Calculated properties

At the r²SCAN+rVV10 level, the yttrium iridium carbide YIrC (Pmmm) shows an atomic volume of 16.4 Å³ per atom.
At the r2SCAN level, Ba3Nb8O21 (P63/mcm) shows a ρ of 5.59 g/cm³, a formation energy with respect to competing phases of 29 meV/atom, a cohesion energy of 6.68 eV per atom and a N(E_F) of 0.24 per eV per atom.
At the r²SCAN+rVV10 level, Cs2InTe2Se2 (P-4m2) shows a smallest principal plasma frequency ħω_p of 0.32 eV, a total solar absorptance of a smooth, flat surface of 48 %, a −Re(ε)/Im(ε) at a wavelength of 633 nm of 0.35 and an optical reflectance for 633 nm light of 56 %.
According to r2SCAN, the zirconium hydride ZrH3 (Pm-3n) has a formation energy of -0.40 eV per atom.